Calculated properties

- Mg2PdO4 (Cmmm), Pt substituting for Pd, 1 in 4: r2SCAN+rVV10 substitution energy E_sub -0.2 eV
- Y2ScIn3Se6 (C2/m, monoclinic), substitutional Ca impurity at the Y site, on 1 of 6 sublattice sites: PBEsol (remark: doubtful) substitution energy E_sub 0.6 eV
- HfZr3Sb2P2 (P3m1, trigonal), substitutional Se impurity at the P site (next to 3 Hf and 3 Zr), on 1 of 8 sublattice sites: HSE06 substitution energy E_sub 0.7 eV
- PtAl5 (I4/mcm, tetragonal), substitutional Ir impurity at the Pt site, on 1 of 4 sublattice sites: HSE06 (remark: doubtful: it includes the strain energy of another functional's geometry) substitution energy E_sub -0.3 eV
- HfTaNbC3 (P4mm, tetragonal), substitutional W impurity at the Ta site (site 2 of 2), on 1 of 8 sublattice sites: r2SCAN substitution energy E_sub 1.9 eV
- Na2H4BO4Cl (P4/nmm, tetragonal), substitutional Br impurity at the Cl site, on 1 of 4 sublattice sites: r2SCAN substitution energy E_sub 0.5 eV
- PdAl (P213), Ga substituting for Al, 1 in 16: r2SCAN substitution energy E_sub 0.6 eV
- A15 V3Pd, substitutional Ag impurity at the Pd site, on 1 of 8 sublattice sites: AM05 (remark: doubtful: it includes the strain energy of another functional's geometry) substitution energy E_sub 1.6 eV